First-principles data

Task: estimate the GGA-PBE result for Cs2PtBr6 (space group Fm-3m).
Answer: conduction-band effective mass 0.70 m0